{"formula": "an As vacancy near the interface of Al2O3 on cation-terminated In0.5Ga0.5As(001)", "case": "4.9 Å into the In0.5Ga0.5As from interface 1, the upper cation-terminated (001) face of In0.5Ga0.5As against Al2O3, at a site bonded to 2 Ga + 2 In", "xc": "hybrid DFT (HSE06)", "remark": "one site in one model; shallow levels aren't counted; includes a wider rearrangement of the stack", "defect charge q stable over the whole In0.5Ga0.5As bandgap [e]": 1}